Computed values

* bismuth, (11-20)-cut slab, about 9 Å thick, with In for the outermost Bi: DFT-PBEsol density of states within about 0.2 eV of the Fermi level 0.729 states/eV per atom
* InSn [I-4m2]: PET-OMAD-S (machine-learned potential) highest zone-centre vibration of the computed cell 135.1 cm⁻¹
* FeThB4 [Cmmm, #65]: DFT-PBEsol volume 10.2 Å³/atom
* β-zirconium nitride iodide, atomically thin sheet, 1 layer: DFT (LDA) calculated band gap 0.64 eV
* TaWS4 [Cm], sheet, 1 layer: vdW-DF-cx density of states within about 0.2 eV of the Fermi level 0.409 states/eV per atom
* CdZnS2 [R3m], (11-20) surface, 7.9 Å film: HSE06@PBE calculated band gap 3.04 eV
* ordered Co2Hf0.5Zr0.5Si1.5Ge0.5 [Amm2, #38]: DFT-PBEsol density 8.210 g/cm³, mean distance to the nearest neighbour 2.350 Å, lattice constant a 5.264 Å, lattice constant b 5.263 Å, lattice constant c 9.671 Å, mean distance from Si to its 5 nearest neighbours 2.247 Å
* ordered InAs0.5P0.5 [P-4m2, #115]: revPBE calculated widest gap near the Fermi level 0.387 eV, calculated gap between filled and empty levels 0.387 eV